4H-SiC (space group P63mc), F on C's site next to a vacancy of Si, 4H polytype, charge +2, spin 3/2, on the hexagonal site of Si and the quasi-cubic site of C, about Cs symmetry, nucleus: C with 4 Si at 1.87 to 1.90 Å, 2.91 Å from the atom with the most spin, mean of 2 alike | DD-PBE0 on HSE06 geometries (remark: a state with opposed spins is lower; not HSE06's ground state) | isotropic HFCC for ¹³C: 6.15 MHz | ¹³C anisotropic hyperfine parameter b (A∥ = a + 2b): 1.69 MHz | site spin magnetisation (Voronoi-cell integration): 0.046 electrons